{"compound": "BaPb2I6", "space_group": "R-3m", "method": "HSE06+D3", "formation enthalpy [eV atom⁻¹]": -1.09}
{"compound": "CaLa2O4", "space_group": "R-3m", "method": "GGA-PBE", "formation enthalpy [eV atom⁻¹]": -3.19}
{"compound": "BiSc2Se3Br3", "space_group": "P21/m", "method": "r²SCAN+D4", "formation enthalpy [eV atom⁻¹]": -1.50}
{"compound": "CsAuCl2", "space_group": "Pa-3", "method": "r²SCAN", "formation enthalpy [eV atom⁻¹]": -1.32}